Compound  Space group  Theory  Lowest optical phonon at the zone centre (negative if imaginary) [cm⁻¹]
V6Sn2O  Fm-3m  PBEsol  73.55